* EuGa3B4O12 (C2, monoclinic): r2SCAN shifted to the HSE06 gap refractive index in the long-wavelength limit 1.80, electronic dielectric constant 3.23, index of refraction at 589 nm 1.85, optical anisotropy Δn in the long-wavelength limit 0.109, birefringence at a wavelength of 589 nm 0.151, Abbe's number 11
* Al2ZnCu3 (P4/mmm, tetragonal): r2SCAN (remark: metallic, and in good metals electrons carry most of the heat) B/G 2.72, longitudinal wave speed cL 5.51 km s⁻¹, shear wave velocity 2.74 km s⁻¹, average sound velocity 3.07 km s⁻¹, θD 392 K, κL,min 1.1 W/m·K